Computed values

## SiGe (F-43m) with O on 6.25% of the Si sites (1.5×10²¹ cm⁻³), ordered alloy, periodic array of neutral dopants, at the undoped r2SCAN lattice, lowest competing form, site symmetry 3m
r²SCAN results
remark: not checked against measurements
total-energy difference relative to the preferred form with mm2 site symmetry: 0.04 eV
⟨d_NN⟩ around O: 2.282 Å
minimum nearest-neighbor bond length d_min of O: 2.054 Å
maximum nearest-neighbour distance of O: 2.966 Å
magnitude of the O off-centring from the lattice site: 0.67 Å